Calculated properties

| compound | symmetry | theory | cell volume per atom [Å³ per atom] |
|---|---|---|---|
| BaAu6Sn2 | P4/mmm | r²SCAN | 23 |
| PdGeIrO6 | P-31c, #163 | r²SCAN | 10 |
| Ti5Rh4Pt | P4/mmm, #123 | r²SCAN | 15 |
| Rb2(OH)Br | P21/m, #11 | r2SCAN+rVV10 | 25 |
| Y3AuGe3 | C2/m, #12 | r²SCAN | 22 |
| Sr3Fe2TeO9 | P-3c1, #165 | r2SCAN+U | 12 |
| YZnAl2 | Cmcm, #63 | r²SCAN | 19 |
| Y2Ta3Ge4 | P21/c, #14 | r²SCAN | 19 |
| MgPd2Pt | Fm-3m, #225 | r²SCAN | 15 |
| AgAuO2 | Pmmm | r²SCAN | 15 |
| Ba2PbUO6 | Fm-3m, #225 | r²SCAN | 18 |
| Cs2ZnCoO4 | Fddd, #70 | r2SCAN+U | 21 |
| Ce2Ni3CuSi4 | P-4m2, #115 | r²SCAN | 15 |
| Sr4PdIr2O9 | P1, #1 | r²SCAN | 14 |
| RbPb2YCl8 | P2/m, #10 | r2SCAN+rVV10 | 32 |
| K2CrSb2S6 | C2/m, #12 | r2SCAN+rVV10 | 25 |
| Ni6InAl | P4/mmm | r²SCAN | 12 |
| Ba6PdAg2N | P21/c, #14 | r²SCAN | 37 |
| AgAlSiSe4 | I-4 | r2SCAN+rVV10 | 25 |
| K2Si2S5 | C2/c, #15 | r2SCAN+rVV10 | 25 |
| Mg7Mn5O12 | P3m1, #156 | r2SCAN+U | 10 |
| Ca5Ga6 | Cmmm, #65 | r²SCAN | 25 |
| La2Pd5Ga | I4mm, #107 | r²SCAN | 21 |
| CaCrAs2O7 | P21/c, #14 | r2SCAN+U | 13 |
| SrMg4Ga2 | Cmmm, #65 | r²SCAN | 24 |
| Sr2Rh3CuAs4 | P-4m2 | r²SCAN | 19 |
| BaLaBiO4 | Imma | r²SCAN | 20 |
| BaMnO2Br | Cmcm, #63 | r2SCAN+U | 22 |
| Mg2Ni3Ga | P63/mmc, #194 | r²SCAN | 13 |
| BaAg2Al | P63/mmc, #194 | r²SCAN | 27 |
| Y2Sc2Si2O | I4/mmm, #139 | r²SCAN | 20 |
| Ta6FeRu | I4/mmm, #139 | r²SCAN | 17 |